Calculated properties

Crystal, Symmetry, Method, Volume scaling exponent of the magnetic moment, Bulk modulus B [GPa]
TiV2Ga3, Cmmm, r2SCAN, 2.35, 121
Sr5Ge2Sb, I4/mcm, r2SCAN, -0.07, 34.2